{"compound": "clean TiSi2(001) with the C54 structure", "system": "HfCl4 adsorbed on a full inhibitor layer of acetylacetone (enol) (bound by Hacac → C5H7O2* + H*; 2.6 per nm²), less one molecule per cell,, simulation cell cross-section 1.57 nm²", "method": "r2SCAN+rVV10", "remark": "the slab has a lower form", "shortest distance from the molecule's Cl to the surface's Ti [Å]": 2.45, "shortest distance from the molecule's Hf to the surface's Si [Å]": 2.77, "height of the precursor's Hf above the undisturbed layer's top heavy atom [Å]": -1.5, "net Bader charge of the adsorbed molecule [e]": -0.60}